Simulation summary

Li$_3$DyS$_3$ (P$\bar{3}$1m)
functional: r2SCAN meta-GGA
formation energy: -1.82 eV/atom

TiWFe2B2 (P-62m)
functional: r2SCAN meta-GGA
formation energy: -0.47 eV/atom

BaPBr (Cmcm)
functional: DFT (PBE)
volume: 31.5 Å³/atom

K$_2$LiCuTe$_2$ (P$\bar{4}$m2)
functional: r2SCAN+rVV10
formation energy: -0.94 eV/atom

Li$_2$PO$_2$N (Cmc2$_1$)
functional: HSE06 hybrid DFT
calculated least direct gap: 7.61 eV

U$_4$O$_9$ (Pm$\bar{3}$m)
functional: r2SCAN+U
density: 11.37 g/cm³
energy above competing phases: 122 meV/atom
measured: U4O9 (phase not stated): density 11.2 g/cm³

NaCrF$_6$ (R$\bar{3}$)
functional: r2SCAN meta-GGA
remark: the magnetic order is undecided
net magnetic moment: 0.12 μB/atom

NiAs2O6 (P-31m)
functional: r2SCAN meta-GGA
density: 5.79 g/cm³
energy above competing phases: -57 meV/atom
cohesive energy: 4.36 eV/atom

layered antiperovskite Li$_7$O$_2$Br$_3$ (I4/mmm)
functional: G0W0 with the Bethe-Salpeter equation (from r2SCAN)
remark: estimated for the indirect exciton, with the direct one at 6.73 eV
calculated optical gap by G0W0 and the Bethe-Salpeter equation: 6.39 eV

YVB$_4$ (Cmmm)
functional: derived from the RPA on formation and cohesion (on PBEsol's orbitals)
heat of formation per weight by the RPA: 2.389 kJ/g

cubic perovskite MgCoH$_3$, transition: Néel
functional: PBE+U linear response
Curie-Weiss temperature by linear response: -1332 K
magnon bandwidth by linear response: 396 meV
magnon speed by linear response: 110.4 km/s

ordered Hf$_{0.5}$Zr$_{0.5}$N (R$\bar{3}$m)
functional: r2SCAN meta-GGA
density: 10.44 g/cm³
cohesive energy: 7.33 eV/atom
states at Fermi level: 0.309 per eV per atom

EuCO3 (Pnma)
functional: r2SCAN+U, with Eu²⁺ and U = 5 eV
band gap with the 4f electrons by r2SCAN+U: 2.51 eV

UNS (P4/nmm)
functional: r2SCAN meta-GGA
formation energy: -1.73 eV/atom

K3CuF5 (C2/c)
functional: r2SCAN meta-GGA
density: 3.14 g/cm³
cohesive energy: 3.77 eV/atom

ordered Ba$_{0.5}$Sr$_{0.5}$MnO$_3$ (Fm$\bar{3}$m)
functional: r2SCAN+U
density: 6.24 g/cm³
energy above competing phases: 105 meV/atom

RhAsO4 (I41md)
functional: r2SCAN meta-GGA
calculated band gap: 0.25 eV

Na$_2$TiSbO$_5$F (Pc)
functional: r2SCAN meta-GGA
volume: 11.2 Å³/atom

Cs$_2$LiYBi$_2$ (Ibam)
functional: r2SCAN+rVV10
density: 5.29 g/cm³
energy above competing phases: -15 meV/atom
cohesive energy: 2.88 eV/atom

LiYFeH$_6$ (F$\bar{4}$3m)
functional: DFT (PBE)
formation energy: -0.50 eV/atom

RhP2 (Pa-3), no spin
functional: r2SCAN meta-GGA
formation energy: -0.57 eV/atom

Li$_3$LaBi$_2$ (P$\bar{3}$m1)
functional: r2SCAN meta-GGA
shear modulus: 28.8 GPa
Young's modulus: 69 GPa

CoNi3Ga (Cmmm)
functional: r2SCAN meta-GGA
density: 9.12 g/cm³
cohesive energy: 4.48 eV/atom
states at Fermi level: 0.666 per eV per atom

LaPtSn (I4$_1$md)
functional: r2SCAN meta-GGA
calculated band gap: 0.00 eV

InTa9O24 (C2/c)
functional: r2SCAN meta-GGA
net magnetic moment: 0.00 μB/atom

LiAuS$_2$ (P4$_2$/mmc)
functional: r2SCAN meta-GGA
formation energy: -0.58 eV/atom

LuYCr$_2$O$_8$ (I$\bar{4}$m2)
functional: r2SCAN+U
capacity on filling it with Li: 105 mAh/g
mean voltage of filling it with Li: 2.74 V

LiCaH3 (Pm-3m)
functional: r2SCAN meta-GGA
electronic permittivity by r2SCAN: 4.66

Li$_2$Cd$_2$O$_3$ (C2/m)
functional: r2SCAN meta-GGA
density: 5.77 g/cm³
energy above competing phases: 55 meV/atom
cohesive energy: 3.49 eV/atom

Sc$_4$Sb$_2$O (I4/mmm)
functional: DFT (PBE)
remark: metallic, and in good metals electrons carry most of the heat
Debye mean of the sound speeds: 2.92 km/s
highest sound speed in any direction: 5.94 km/s
lowest sound speed in any direction: 2.26 km/s
acoustic impedance of a polycrystal: 26.4 MRayl
least lattice thermal conductivity at 300 K by Cahill's model: 0.72 W/(m K)

LiGeP (P63mc)
functional: r2SCAN meta-GGA
volume: 18.8 Å³/atom

BeF2 (I-42d)
functional: HSE06 hybrid DFT
calculated band gap: 10.72 eV